Calculated properties

* gaseous W(CO)5(thf)⁻, in loosely held pieces, anion of: pentacarbonyl(tetrahydrofuran)tungsten: ωB97M-V//ωB97X-D3(BJ) lowest-energy spin multiplicity 2
* gaseous Ir(iPr-amd)(C2H4)⁻, anion of: (N,N'-diisopropylacetamidinato)(ethylene)iridium: ωB97M-V//ωB97X-D3(BJ) lowest-energy spin multiplicity 2
* gaseous MnCp(CO)(PH3)⁺, cation of: carbonyl(cyclopentadienyl)(phosphine)manganese: ωB97M-V//ωB97X-D3(BJ) (remark: a ground state's spin is unsure) lowest-energy spin multiplicity 6